Simulation summary

Calculations on C6H12BO4N2Br (P1) with r2SCAN+rVV10 yield a conduction-band density-of-states effective mass of 4.5 m_e, an effective density of states in the conduction band at 300 K of 2.4e+20 per cm³, an energy separation between the two lowest conduction bands of 0.16 eV, a hole effective mass mp* of 38 m_e, a hole density-of-states effective mass of 24 m_e and a hole effective density of states (Nv) at 300 K of 3e+21 per cm³.
With r2SCAN+rVV10, we obtain for PrHI2 (R3m) a conduction-band density-of-states effective mass of 3.4 m_e, an effective density of states in the conduction band at 300 K of 1.6e+20 per cm³, an energy separation between the two lowest conduction bands of 0.43 eV, a hole effective mass mp* of 1.1 m_e, a hole density-of-states effective mass of 1.4 m_e and a hole effective density of states (Nv) at 300 K of 4.3e+19 per cm³.